{"formula": "4H-SiC", "sg": "P63mc", "case": "P on C's site next to Ti on Si's site, in its lowest form at each charge", "xc": "DD-r2SCAN", "remark": "not checked against measurements", "relaxation volume at charge +1, Fermi level at the top of the valence band [Å^3]": 15.2, "relaxation volume at charge +1, Fermi level at the bottom of the conduction band [Å^3]": 15.7, "strain derivative of the defect formation energy, dE_f/dε, for biaxial tension in the (001) plane, q = +1, EF at the VBM [meV/%]": -590, "formation energy change per unit tensile strain under [100] uniaxial stress, q = +1, EF at the valence band maximum [meV/%]": -235}